Simulation summary

Task: estimate the rev-vdW-DF2 result for an atomically thin sheet of tungsten(IV) selenide (WSe2) (double layer, interlayer rotation 180°, Se–Se eclipsed across the interface).
Answer: interlayer binding energy Eb of the two sheets 0.236 J/m^2

Q: What does PBE+D3(BJ) give for an atomically thin sheet of Y2Te2Se (double layer, interlayer rotation 180°, Te–Te eclipsed across the interface)?
A: The interlayer binding energy Eb of the two sheets is 0.257 J/m^2.

Q: What does LDA give for an atomically thin sheet of MoSSe (180°-twisted bilayer with S in the hollow position)?
A: The interlayer binding energy Eb of the two sheets is 0.270 J/m^2.

Q: What does LDA give for an atomically thin sheet of ScBiSe2Te (2L, θ = 180°, Te atop Bi)?
A: The interlayer binding energy Eb of the two sheets is 0.290 J/m^2.